Ba2HfZrO6 (P4/mmm) was studied in revPBE, where its calculated largest energy gap near the Fermi level equals 3.352 eV and its calculated E_LUMO − E_HOMO equals 3.352 eV. YAl2GaN4 (P2/m) was studied in PBEsol, where its cell volume per atom equals 10.1 Å^3/atom. Within MEAM (force field), MnFe5 (C2/m) (remark: without LO-TO splitting) is found to have a highest optical phonon frequency at Γ of 279 cm-1. A mercury substitutional on cadmium (site 2 of 3) in BaCd11 (I41/amd) (1/22 substitution) was studied in r2SCAN (remark: doubtful: the average over energy may be far from the value at the Fermi level itself, and can even change the other way), where its mean density of states in a window of roughly ±0.4 eV centred on E_F equals 0.271 states/eV per atom. the gamma-MoC(11-20) surface (5.8 Å thick layer) was studied in PBEsol, where its average nearest-neighbour interatomic distance equals 2.078 Å, its separation of the film's two opposite outermost atomic planes equals 4.125 Å and its minimum nearest-neighbour distance equals 2.016 Å. Within HSE06@PBE, a sheet of W2SSe3 (P2/m) (1 layer) (remark: doubtful) is found to have an IP of 5.22 eV. Within PBEsol, Li3Al2GaO6 (C2/m) is found to have a cell volume per atom of 7.8 Å^3/atom. A (110) film of LaC2 (≈14 Å thick, La → Ce substitution at the outermost La sites) was studied in r2SCAN, where its WF equals 2.37 eV.